First-principles data

With PBE, we obtain for tetragonal AlBa2LiGe2 (space group P-4m2) a formation energy of -0.53 eV/atom. Calculations on EuCuAs (space group I41md) with r²SCAN yield a bulk modulus of 72 GPa.